Simulation summary

Compound & Case & Theory & Remark & Initial-state O 1s binding-energy shift (relative to its element's mean in the defect-free film) [eV] & Initial-state O 1s binding-energy shift (relative to the same atom without the defect) [eV] \\
\hline
amorphous InGaZnO4 (a-InGaZnO4) & O atom (bonded to 1 In, 1 Ga and 1 Zn; 3.10 Å from the defect) at interstitial H (charge -1; as H on metal; nearest metals In at 1.8 Å, In at 1.9 Å, Ga at 3.1 Å, Ga at 3.2 Å and Zn at 3.4 Å) & r2SCAN & not checked against measurements; a learned potential made the glass; usually not the lowest form at this charge; includes a lasting rearrangement of the glass; without the cell's charged background, about 0.2 eV higher per unit of positive charge; with the core hole its sign may differ & -0.09 & 0.02 \\